Simulation summary

## Pd6AgZn (P4/mmm)
r²SCAN results
modulus of rigidity (G): 39.2 GPa
Young's modulus E: 109 GPa
Poisson's ratio: 0.39
volumetric mass density: 11.3 g/cc
bulk modulus B: 165 GPa
Ranganathan–Ostoja-Starzewski anisotropy index: 1.9

## cubic PbMn7O12
r2SCAN+U results
slope of ln(magnetic moment) vs. ln(volume): 0.37
bulk modulus B: 195 GPa

## Sr3Mn2Cu2As4 (P-3m1)
r²SCAN results
bulk-to-shear modulus ratio: 1.40
P-wave velocity V_P: 4.71 km s⁻¹
transverse wave speed c_T: 2.85 km s⁻¹
average sound speed v_avg: 3.15 km s⁻¹
Debye temperature θ_D: 331 K
theoretical minimum κ_L: 0.72 W/m-K

## C9H10Br2N2O3 (P-1)
r2SCAN+rVV10 results
11 component of the elastic stiffness tensor in Voigt notation: 20.2 GPa
12 component of the elastic stiffness tensor in Voigt notation: 8.6 GPa
13 component of the elastic stiffness tensor in Voigt notation: 9.9 GPa
22 component of the elastic stiffness tensor in Voigt notation: 30.9 GPa
23 component of the elastic stiffness tensor in Voigt notation: 9.0 GPa
33 component of the elastic stiffness tensor in Voigt notation: 14.2 GPa

## YNb4S8 (P6_3/mmc)
r²SCAN results
V/N: 20.7 Å^3/atom

## Ba2ReO5(OH) (Cm)
r²SCAN results
bandgap (r2SCAN, SOC not included): 2.89 eV

## K2TiSb2Se6 (C2/m), 121Sb Mössbauer parameters
r2SCAN+rVV10 results
δ_IS (Sb, rel. to InSb): -7.25 mm/s
nuclear quadrupole coupling constant of antimony: -0.84 mm/s
V_zz(Sb): 1.92 ×10²¹ V/m²
quadrupole asymmetry parameter for antimony: 0.16

## CoPuF6 (R-3)
r2SCAN+U results
magnetic moment at the Co site: -2.66 μ_B
magnetic moment at the Pu site: 3.51 μ_B

## Ni5Rh4 (I4/mmm)
r²SCAN results
magnetic moment at the Rh site: 0.93 μ_B

## Rh3Ga2Al (P4/mmm)
r²SCAN results
Rh 4d electron count per atom (filled states): 8.4
occupied Rh 4d band center relative to the Fermi level: -3.45 eV
Ga 4s electron count per atom (filled states): 1.0
occupied Ga 4s band center relative to the Fermi level: -8.48 eV
Ga 4p electron count per atom (filled states): 2.1
occupied Ga 4p band center relative to the Fermi level: -5.06 eV

## Hf6CoIn2 (P-62m)
r²SCAN results
V/N: 20.8 Å^3/atom

## Pt12In3Sn (P4/mmm)
r²SCAN results
DOS at the Fermi level: 0.69 per eV per atom

## Pd3PtAs2 (Cmc2_1)
r²SCAN results
Bader partial charge averaged over Pd sites: -0.02 e
Bader partial charge averaged over Pt sites: -0.37 e
Bader partial charge averaged over As sites: 0.21 e

## NaTlRuF6 (P312)
r²SCAN results
magnetic moment at the Ru site: 1.19 μ_B

## Fe4Rh3Pd (P4/mmm)
r²SCAN results
magnetization M: 2.07 μB per atom

## RbCuMgS2 (Cmme)
r2SCAN+rVV10 results
V_zz(Rb): 2.11 ×10²¹ V/m²
quadrupole asymmetry parameter for rubidium: 0.35
unsigned quadrupole coupling constant (QCC) of Rb: 6.81 MHz
highest pure quadrupole resonance frequency of rubidium: 3.47 MHz
V_zz(Cu): -11.3 ×10²¹ V/m²
quadrupole asymmetry parameter for copper: 0.36

## TlAc2InO6 (P21/c)
r²SCAN results
Bader partial charge averaged over Tl sites: 1.55 e
Bader partial charge averaged over In sites: 1.92 e
Bader partial charge averaged over Ac sites: 2.28 e
Bader partial charge averaged over O sites: -1.34 e

## Cs3Rb2NpO6 (C2/m)
r²SCAN results
hole mass m_h at 14 degrees from [101]: 1.7 m_e
hole effective mass along b: 3.5 m_e
hole mass m_h at 14 degrees from [10−1]: 3.9 m_e

## TbHoZn2As2O2 (P4mm)
r²SCAN results
m* of holes parallel to the (001) plane: 0.28 m_e
effective hole mass along the crystallographic c axis: 1.8 m_e

## ZnIn2SeS3 (P2/m)
r2SCAN+rVV10 results
44 component of the elastic stiffness tensor in Voigt notation: 12.7 GPa
55 component of the elastic stiffness tensor in Voigt notation: 13.6 GPa
66 component of the elastic stiffness tensor in Voigt notation: 29.2 GPa
15 component of the elastic stiffness tensor in Voigt notation: 3.2 GPa
25 component of the elastic stiffness tensor in Voigt notation: -3.0 GPa
35 component of the elastic stiffness tensor in Voigt notation: 0.3 GPa

## SrMnBr4 (Cccm)
HSE06 results
computed energy band gap: 4.61 eV

## CaRu2 (P63/mmc)
r²SCAN results
magnetization M: 0.32 μB per atom

## Bi2ZnO4 (C2/m)
r2SCAN+rVV10 results
Bader partial charge averaged over Bi sites: 1.84 e
Bader partial charge averaged over Zn sites: 1.33 e
Bader partial charge averaged over O sites: -1.25 e

## Mn3Si3O10 (C2/c)
r2SCAN+U results
maximum integrated spin magnetization within an atomic sphere: 4.22 μ_B
splitting between spin-up and spin-down bands averaged over the top 1 eV of filled states: 0.009 eV
average spin splitting in the lowest 1 eV of unoccupied states: 0.009 eV
stabilization energy of the best altermagnetic state over the best competing magnetic state: -0.1 meV per magnetic atom